Computed values

Within DFT-r2SCAN, V solute atom at the [001] symmetric tilt Σ5 (210) grain boundary in face-centred cubic Cu (one segregated atom for every 0.86 nm² of boundary) (remark: not checked against measurements) is found to have an E_seg^FS (substitutional site in bulk Cu → most stable site on either fracture surface, negative = bound) of -0.21 eV.